Computed values

compound  system  functional  remark  result
low-density amorphous InGaZnO₄ (5.53 g/cm³)  O atom (bonded to 2 In and 2 Ga; 3.02 Å from the defect) at an O vacancy (charge 0; the missing O was bonded to 1 In and 2 Ga; nearest metals Ga at 1.5 Å, In at 1.7 Å, Ga at 2.5 Å, Zn at 3.3 Å and In at 3.4 Å)  HSE06 on r2SCAN geometries  such values missed their lab check; a learned potential made the glass  NQCC C_Q for ¹⁷O -1.59 MHz
amorphous In-Zn mixed oxide with a molar In-to-Zn ratio of 1:3  O atom (bonded to 2 In and 2 Zn; 2.53 Å from the defect) at an O vacancy holding one H (charge -1; as H on metal; the missing O was bonded to 3 In and 1 Zn; nearest metals In at 1.7 Å, Zn at 2.0 Å, Zn at 2.2 Å, Zn at 2.7 Å and Zn at 3.0 Å)  HSE06 on r2SCAN geometries  such values missed their lab check; a learned potential made the glass; it may ionize in a larger cell; metals trap two of the electrons, and in HSE06 such forms are almost never as stable as charge +1  NQCC C_Q for ¹⁷O -2.98 MHz
amorphous In-Ga-Zn oxide (In:Ga:Zn = 2:1:1)  O atom (bonded to 2 In and 1 Ga; 3.18 Å from the defect) at an O vacancy (charge 0; the missing O was bonded to 2 Ga and 1 Zn; nearest metals Ga at 1.4 Å, Ga at 1.5 Å, Zn at 2.1 Å, Ga at 2.8 Å and Ga at 3.7 Å)  LAK on r2SCAN geometries  such values missed their lab check; a learned potential made the glass  NQCC C_Q for ¹⁷O -4.29 MHz
amorphous In-Ga-Zn-O (In:Ga:Zn = 1:2:1)  O atom (bonded to 2 Ga and 1 Zn; 3.17 Å from the defect) at interstitial H (charge +1; as a hydroxyl; nearest metals In at 2.5 Å, Ga at 2.5 Å, In at 2.6 Å, Ga at 3.0 Å and Ga at 3.0 Å)  r²SCAN  such values missed their lab check; a learned potential made the glass; includes a lasting rearrangement of the glass  NQCC C_Q for ¹⁷O 6.27 MHz; η (EFG) 0.42
amorphous In-Ga-Zn-O (In:Ga:Zn = 3:2:1)  O atom (bonded to 2 In, 1 Ga and 1 Zn; 3.28 Å from the defect) at an O vacancy (charge +2; the missing O was bonded to 2 In and 2 Ga; nearest metals In at 2.2 Å, Ga at 2.2 Å, Ga at 2.3 Å, In at 2.4 Å and In at 3.0 Å)  LAK on r2SCAN geometries  such values missed their lab check; a learned potential made the glass; includes a lasting rearrangement of the glass; the sign means little, as η is near 1  NQCC C_Q for ¹⁷O -2.21 MHz